DFT results

crystal  symmetry  case  method  lowest static frequency in the superlattice at 300 K by SCPH in a potential corrected to r2SCAN [cm⁻¹]  static frequency of the softest mode that doubles the cell at 300 K by SCPH in a potential corrected to r2SCAN [cm⁻¹]  static frequency of the lowest optical mode at Γ at 300 K by SCPH in a potential corrected to r2SCAN [cm⁻¹]  anharmonicity σ, with zero-point motion, at 300 K by SCPH in a potential corrected to r2SCAN  volume at 300 K by SCPH in a potential corrected to r2SCAN [Å³ per atom]  vibrational free energy at 300 K by SCPH in a potential corrected to r2SCAN [meV per atom]
TiFe₄Si₃  P4/mmm  temperature: 300  self-consistent phonons (a learned potential corrected by r²SCAN, on DFT's structure as the potential relaxed it when warm)  117  117  210  0.13  10.79  34.8